crystal  symmetry  system  measured  functional  remark  result
ErFeGa5  No. 123  -  -  r2SCAN  -  magnetization M 0.55 μB per atom
Pb2HgSe3  No. 71  -  -  MACE-MPA-0 (machine-learned potential)  -  enthalpy of formation -0.38 eV/atom
rock-salt SiC  -  -  SiC (3C, F-43m): formation enthalpy = -62.7 kJ/mol (298 K)  optB88-vdW  doubtful: it includes the strain energy of another functional's geometry  enthalpy of formation 0.52 eV/atom
CoNi3SiGe  No. 187  -  -  rSCAN  -  electronic DOS in a window of about ±0.2 eV centered on the Fermi energy 0.629 states/eV per atom
UV2  No. 227  +4.5% [001] uniaxial strain  -  MACE-MPA-0 (machine-learned potential)  -  energy relative to the unstrained structure 5.191 meV/atom; uniaxial stress (tension positive) 2.106 GPa
CS2  No. 64  under 1 GPa  -  r²SCAN+D3(BJ)  -  volume 23.2 Å³/atom
ZrTa2SnSe8  No. 10  +1% [010] uniaxial strain  -  HSE06  -  calculated bandgap energy 0.00 eV
CsHF2  No. 194  -  -  HSE06  -  calculated bandgap energy 8.04 eV
r-TiAl2  -  (001) biaxial strain, ε = +2%  -  MEAM (force field)  -  energy relative to the unstrained structure 8.013 meV/atom; mean in-plane normal stress in the tension-positive convention 3.758 GPa
Au2AsPS8  No. 81  -  -  r2SCAN  -  mh* (harmonic average over directions) 1.246 m_e
NbRu5Si4  No. 123  -  -  r²SCAN+SOC  -  calculated bandgap energy 0.00 eV
Te3As4  No. 166  (0001) biaxial strain, ε = -1.2%  -  rev-vdW-DF2  -  calculated bandgap energy 0.00 eV
CsKTeF6  No. 149  -  -  PBEsol+D3(BJ)  -  volume 22.5 Å³/atom
C14 PuOs2  -  +0.75% [1-100]/[11-20] shear strain  -  r2SCAN  -  electronic DOS in a window of about ±0.4 eV centered on the Fermi energy 1.273 states/eV per atom; spin polarization near EF 37.46 %; maximum spin magnetic moment on a single atom 4.571 Bohr magnetons
CrB-type YGe  No. 63  -  band gap = 0 eV (metallic, no gap)  HSE06  -  calculated bandgap energy 0.00 eV
Mg2Fe3Ga  No. 166  -  -  HSE06  -  electronic DOS in a window of about ±0.2 eV centered on the Fermi energy 0.401 states/eV per atom; spin polarization near EF -27.78 %; maximum spin magnetic moment on a single atom 3.190 Bohr magnetons
Eu2H3Cl  No. 164  -  -  WC  -  magnetization M 2.33 μB per atom
ScLaRu2O6  No. 12  -  -  rSCAN  -  electronic DOS in a window of about ±0.2 eV centered on the Fermi energy 0.496 states/eV per atom
Sc6Ru4FeCo  No. 123  +3% strain along the [100] axis, no transverse cell relaxation  -  PBEsol  -  magnetization M 0.12 μB per atom
C26H16Te2  No. 14  -  -  rVV10  -  wavenumber of the lowest-lying optical phonon at the Brillouin zone centre (negative if imaginary) 32.94 cm^-1
CuTa2O6  Cmmm  -  -  HSE06  -  maximum spin magnetic moment on a single atom 0.771 Bohr magnetons
Ti2ZnGa  P4/mmm  +3.6% biaxial strain in the (001) plane  -  HSE06  -  electronic DOS in a window of about ±0.2 eV centered on the Fermi energy 0.494 states/eV per atom
LaCdPO  R-3m  -  -  r2SCAN  -  bulk modulus K 86 GPa
C6H4Te4  P21/c  -  -  r²SCAN+D3(BJ)  -  volume 18.3 Å³/atom